DFT results

Ba2La2O2S3 (C2/m) by HSE06 => heat of formation -2.72 eV per atom